Computed values

- HfZr2TiS8 (I-42m): rSCAN calculated Eg 0.95 eV
- Zr3TiNb2N6 (Pm), +3% uniaxial strain along [100], other dimensions held: DFT-PBE calculated Eg 0.00 eV
- InAlO3 (R32), R32 order with 12% unlike pairs: HSEsol calculated Eg 3.66 eV
- Rb3BrI2 (P4/mmm), on the lattice of Cs3BrI2: HSE06@PBE calculated Eg 4.11 eV
- Sc2InGaSe6 (R3), +2% biaxial strain in the (0001) plane, other dimensions held: DFT-PBEsol calculated Eg 0.24 eV
- SrTiO3 (R3m): DFT-HSE06 calculated Eg 3.32 eV [expt.: SrTiO3 (Pm-3m): band gap 3.2 eV (298 K)]
- In2Au2O3Se3 (C2): HSE06@PBE calculated Eg 0.52 eV
- TlSbO2 (P4mm), -1.5% biaxial strain in the (001) plane: HSE06@PBE calculated Eg 1.62 eV
- Sr2TiFeO6 (Fm-3m), -1.5% uniaxial strain along [110]: DFT-r2SCAN calculated Eg 0.00 eV
- Al4AsPSb2 (Pm), Pm order with 46% unlike pairs: HSE06@PBE calculated Eg 1.28 eV
- InSe (F-43m): r²SCAN+rVV10 calculated Eg 0.00 eV [expt.: InSe (phase not stated): band gap 1.2 eV (direct, bulk)]
- Li2SnCSiO7 (P2_1/m): DFT-PBE calculated Eg 3.35 eV